Task: estimate the r²SCAN result for BiMg2ScO6 [R3].
Answer: volume 11.5 Å³ per atom

Q: What does r²SCAN give for Y2VRu3 [Cmmm]?
A: The volume is 17.4 Å³ per atom.